Calculated properties

Crystal & System & Functional & Minimum interatomic separation between Zr and H [angstrom] \\
\hline
gaseous ZrH4⁺ & doublet, rearranged, cation of: zirconium tetrahydride & ωB97X-D3(BJ) & 1.810 \\